DFT results

According to r2SCAN meta-GGA, the exchange of a solute Ge atom with a neighboring Ir vacancy in Ir (No. 225) (hop length 2.72 Å, hop vector (0, 0.5, 0.5) in units of the lattice vectors a, b, c) (remark: not checked against measurements) has a forward hop barrier of 0.16 eV. According to transition-state theory on optB88-vdW//r2SCAN+rVV10, (dimethylamino)trimethylsilane adsorbed on (2×1)-O/W(110) with 1/2 ML of O at 3-fold sites (slab cell with a surface area of 1.13 nm²) (remark: not checked against measurements) has an Ea(molecular desorption, 250 °C) in the Arrhenius rate law of 0.79 eV, a decadic logarithm of the molecular desorption rate constant in s⁻¹ at 150 °C of 8.4, a decadic logarithm of the molecular desorption rate constant in s⁻¹ at 250 °C of 10.2, a decadic logarithm of the molecular desorption rate constant in s⁻¹ at 350 °C of 11.4 and a decadic logarithm of the molecular desorption rate constant in s⁻¹ at 450 °C of 12.3. At the PBEsol on r2SCAN geometries level, interstitial Co (Co_i) diffusion in TaB2 (No. 191) (remark: not checked against measurements) shows an Em in the (001) plane of 2.88 eV, a migration barrier in all three dimensions of 3.07 eV, a dissolution energy of Co at the rate-limiting saddle point (reference: bulk cobalt) of 6.91 eV, a true interstitial energy above the ground-state configuration on a host lattice site of 2.65 eV and a migration barrier for purely interstitial diffusion, without occupying a host lattice site of 0.23 eV. According to r2SCAN meta-GGA, an In atom (bonded to 6 O; 3.78 Å from the defect) (the higher in shift of 2 such) at an O vacancy holding two H (charge +2; as one H on metal and a hydroxyl; the missing O was bonded to 2 In, 1 Ga and 1 Zn; nearest metals In at 1.6 Å, Ga at 2.4 Å, In at 2.5 Å, Zn at 2.8 Å and In at 3.7 Å) in In-Ga-Zn oxide (amorphous, 4:1:1 metal atomic ratio) (remark: not checked against measurements; a learned potential made the glass; without the cell's charged background, about 0.2 eV higher per unit of positive charge; with the core hole its sign may differ) has an initial-state In 1s core-level shift (CLS) from the mean In binding energy in the defect-free film of 0.43 eV and an In 1s binding energy shift in the initial-state approximation, relative to the same atom without the defect of 0.14 eV. At the transition-state theory on RPBE//r2SCAN+rVV10 level, the reaction PH3(g) → PH2* + H* (dissociative adsorption) at the two atoms of one dimer (bare Si and bare Si) on clean Si0.5Ge0.5(001) surface with (2×1) periodicity (lateral cell area of 2.46 nm²) (remark: r2SCAN+rVV10 missed its lab check on barriers; one random arrangement of the alloy) shows a log10(k/s⁻¹) from the adsorbed state at 800 °C of 9.1 and a log10(k/s⁻¹) from the adsorbed state at 1000 °C of 9.6. At the r2SCAN meta-GGA level, an O atom (bonded to 3 Ga; 2.71 Å from the defect) at an O vacancy holding one H (charge -1; as H on metal; the missing O was bonded to 3 Ga; nearest metals Ga at 1.7 Å, Ga at 1.8 Å, Ga at 2.5 Å, Ga at 3.0 Å and Ga at 3.7 Å) in amorphous Ga2O3 (remark: such values missed their lab check; a learned potential made the glass; metals trap two of the electrons, and in HSE06 such forms are almost never as stable as charge +1) shows a NQCC C_Q for ¹⁷O of 5.58 MHz and a quadrupolar asymmetry of 0.53. At the RPBE on rescaled r2SCAN geometries level, fluorine trapped by the aluminum vacancy in PtAl2 (No. 225) (F–Al coordination number 2, V_Al rearranged to V_Pt + Pt_Al, vacancy E_f included, reference states: F2(g) and elemental Al) (remark: not checked against measurements) shows an energy of solution ΔE_sol (ZPE not included) of -0.15 eV and an energy of dissolution (r2SCAN ZPVE included) of -0.13 eV. At the r2SCAN on r2SCAN+rVV10 geometries level, a Cl atom (in Cl3Hf; bonded to Hf; accepting an H bond from O; one of 3 alike) of the adsorbed product of the step O-H* + HfCl4 → O-HfCl3* + HCl on α-quartz SiO2(10-10) with 7.6 vicinal silanols per nm² (adsorption density 0.76 nm⁻²) (remark: the product may have lower forms) shows a net Bader charge of the chlorine atom in the ground state of -0.66 e, a Q_Bader of Cl (final state, incl. core-hole charge) of 0.07 e, a ΔN_Bader of the adsorbate (core-hole state minus ground state, overestimates charge transfer) of 0.17 and a range of initial-state Cl 2p3/2 core-level shifts among like atoms (max − min) of 0.07 eV.